Simulation summary

DFT (r2SCAN) gives an O atom (bonded to 1 In and 2 Zn; 3.70 Å from the defect) at an O vacancy (charge 0; the missing O was bonded to 1 In and 3 Zn; nearest metals Zn at 1.8 Å, In at 1.9 Å, Zn at 2.3 Å and Zn at 2.7 Å) in amorphous InGaZnO4 of low density (5.24 g/cm³) (remark: not checked against measurements; a learned potential made the glass; with the core hole its sign may differ) an initial-state O 1s core-level shift (CLS) from the mean O binding energy in the defect-free film of -0.38 eV and an initial-state O 1s core-level binding energy shift relative to the same atom in the defect-free structure of 0.19 eV. ωB97X-D3(BJ) gives gaseous IrHF2⁺ (quartet, cation of: difluorohydridoiridium) a Hirshfeld atomic charge of Ir of 1.00 e, a Hirshfeld atomic charge of H of 0.14 e, a net charge on each F atom from Hirshfeld population analysis of -0.07 e, a Hirshfeld spin population on the Ir atom of 2.34, a Hirshfeld spin population on the H atom of 0.01 and a Hirshfeld spin population on each F atom of 0.33. r2SCAN+rVV10 gives the reaction [C5H6O2]H* + Hf(NMe2)4 → [C5H6O2]Hf(NMe2)3* + HNMe2 (Hf(NMe2)4 = tetrakis(dimethylamido)hafnium) at a full inhibitor layer of acetylacetone (enol) (bound by Hacac → C5H7O2* + ½ H2; 2.4 per nm²) on clean platinum (111) surface (1.67 nm² cell) (remark: not checked against measurements) a transition-state level, with the zero of energy at the separated reactants of -0.79 eV, an activation barrier from the adsorbed state of 0.08 eV, an energy change of reaction from isolated reactants to adsorbed products of -2.37 eV and a ΔE_rxn (separated reactants → separated products) of -1.60 eV. PBE0-D3(BJ)//ωB97X-D3(BJ) gives the gas-phase dissociative ionization e⁻ + NbH3 → NbH2 + H⁺ + 2 e⁻ (remark: not checked against measurements; a structure keeps a stray imaginary mode) a reaction threshold energy from thermochemistry at 0 K of 16.26 eV. harmonic transition-state theory on r2SCAN+rVV10//rev-vdW-DF2 gives the O-transfer step from adsorbed CF2O to the Ir(211) surface, CF2O* → CF2* + O* (remark: the same calculation in rev-vdW-DF2 missed its lab check on barriers) a decadic logarithm of the forward rate coefficient in s⁻¹ at 200 °C of 4.0, a decadic logarithm of the forward rate coefficient in s⁻¹ at 300 °C of 5.5, a decadic logarithm of the forward rate coefficient in s⁻¹ at 400 °C of 6.6, a base-10 logarithm of the per-site reverse rate constant in s⁻¹ at 300 °C and unit coverages of 0.0 and a log10 of the reactive sticking coefficient at 300 °C of -0.3. DFT (PBEsol) predicts that the band of the skeletal bend at Sn bonded to two F and four O (mixed with the symmetric Sn-F stretch of F bonded to two Sn; 2 modes per cell) on fluorinated rutile SnO2(110), with 4.7 terminal F and 4.7 bridging F per nm² (1.3 nm² cell) (remark: not checked against measurements) has an IR intensity per cell with the field normal to the surface of 51 km/mol. transition-state theory on r2SCAN+rVV10 gives (cyclopentadienyl)tris(dimethylamido)hafnium adsorbed on a full inhibitor layer of hexanethiol (bound by HexSH + OH* → C6H13S* + H2O; 4.2 per nm²), less one molecule per cell, on amorphous HfO2 with 6.7 OH/nm² (1.19 nm² cell) (remark: not checked against measurements; one patch of a glass that a learned potential made; the reference layer relaxed to a lower form; with estimated vibrations) an activation energy for molecular desorption from the Arrhenius equation at 250 °C of 0.79 eV, a log10 of the prefactor of molecular desorption in s⁻¹ at 250 °C of 19.1, a log10 of the rate constant for non-dissociative desorption in s⁻¹ at 150 °C of 9.7, a log10 of the rate constant for non-dissociative desorption in s⁻¹ at 250 °C of 11.5 and a log10 of the rate constant for non-dissociative desorption in s⁻¹ at 350 °C of 12.7. PBEsol on HSE06 geometries predicts that interstitial nitrogen (N_i) in 2H-AlN (charge -2, spin 1/2, about Cs symmetry, nucleus: Al with 5 N at 1.92 to 2.06 Å, 1.97 Å from the atom with the most spin) (remark: this charge is never the stable one) has a local spin population from Voronoi analysis of 0.019 electrons.